## Si2Se (space group P21212)
r2SCAN+rVV10 results
elastic shear modulus: 31 GPa
elastic modulus (E): 72 GPa

## BiScTe3 (space group P2/m)
r2SCAN+rVV10 results
elastic shear modulus: 18 GPa
elastic modulus (E): 46 GPa